{"formula": "unsaturated bond on a Si atom bonded to three other Si atoms, close to the interface of Al2O3 on Si(001)", "case": "0.5 Å into the Si from interface 2, the lower (001) face of Si against Al2O3, total charge 0, reaction: Si• + NH3 → Si-NH2 + H", "xc": "r²SCAN", "remark": "one path at one site in one model; the bonds that change differ from those named; the end is hardly a minimum; the products have a lower arrangement; not checked against measurements", "final-state energy relative to the isolated neutral dangling bond and gas-phase NH3 [eV]": 0.53}